Calculated properties

- trigonal FrK2Yb(PO4)2 (P-3m1, #164): r²SCAN conduction-band density-of-states effective mass 8.8 m0, N_c at 300 K 6.5e+20 cm⁻³, energy difference from the first conduction band to the next with the same spin 4.59 eV, energy separation to the opposite-spin conduction band minimum 4.59 eV, hole effective mass 11 m0, DOS effective mass m*_DOS (holes) 11 m0
- monoclinic RbKVSeS2 (C2/m, #12): r2SCAN+rVV10 conduction-band density-of-states effective mass 2.8 m0, N_c at 300 K 1.2e+20 cm⁻³, gap to the next-higher conduction band 0.41 eV, hole effective mass 4.0 m0, DOS effective mass m*_DOS (holes) 8.9 m0, effective density of states at the valence band edge at 300 K 6.7e+20 cm⁻³
- orthorhombic Rb2BeSiO4 (Fddd, #70): r²SCAN conduction-band density-of-states effective mass 0.45 m0, N_c at 300 K 7.5e+18 cm⁻³, gap to the next-higher conduction band 1.50 eV, hole effective mass 4.5 m0, DOS effective mass m*_DOS (holes) 8.7 m0, effective density of states at the valence band edge at 300 K 6.5e+20 cm⁻³
- triclinic H2S·2HF (P1, #1): r2SCAN+rVV10 conduction-band density-of-states effective mass 0.55 m0, N_c at 300 K 1e+19 cm⁻³, gap to the next-higher conduction band 1.62 eV, hole effective mass 2.5 m0, DOS effective mass m*_DOS (holes) 3.2 m0, effective density of states at the valence band edge at 300 K 1.5e+20 cm⁻³